Calculations on intermetallic Sc$_{4}$TiVPd$_{6}$ in C2/m, No. 12 with PBEsol+DMFT yield a maximum dynamically screened moment of a d shell in the paramagnetic state of 3.327 Bohr magnetons and a largest instantaneous d-shell magnetic moment of 3.525 Bohr magnetons.
Calculations on the lanthanum nickel phosphide La$_{2}$NiP$_{2}$ in I4/mmm, No. 139 with PBEsol+DMFT yield a maximum dynamically screened moment of a d shell in the paramagnetic state of 0.138 Bohr magnetons, a largest instantaneous d-shell magnetic moment of 0.978 Bohr magnetons and a quasiparticle mass enhancement 1/Z of 1.246.
Calculations on the tantalum vanadium carbide TaVC$_{2}$ in Pmmn, No. 59 with PBEsol+DMFT yield a maximum dynamically screened moment of a d shell in the paramagnetic state of 0.197 Bohr magnetons, a largest instantaneous d-shell magnetic moment of 1.765 Bohr magnetons and a quasiparticle mass enhancement 1/Z of 1.178.
With PBEsol+DMFT, we obtain for intermetallic V$_{8}$NiPd in Cmmm, No. 65 a maximum dynamically screened moment of a d shell in the paramagnetic state of 0.444 Bohr magnetons, a largest instantaneous d-shell magnetic moment of 1.994 Bohr magnetons and a quasiparticle mass enhancement 1/Z of 1.390.